First-principles data

MgLa2Zn3Al4 [C222, orthorhombic], Sn-on-Al substitution (site 1 of 3), 1 of 12 replaced / HSE06 / ΔE_sub: 0.01 eV
A15 Mo3Al, Pd-on-Al substitution, 1 of 8 replaced / rMS-RPBEl (remark: doubtful: it includes the strain energy of another functional's geometry) / ΔE_sub: 1.35 eV
Sn3Pt2S8Se2 [P3m1, trigonal], Sb-on-S substitution (site 5 of 8), 1 of 24 replaced / r2SCAN (remark: doubtful: it includes the strain energy of another functional's geometry) / ΔE_sub: 0.89 eV
Bi3Sb3S2Te7 [P1, triclinic], As-on-Te substitution (site 1 of 7), 1 of 14 replaced / rVV10 (remark: doubtful) / ΔE_sub: 0.91 eV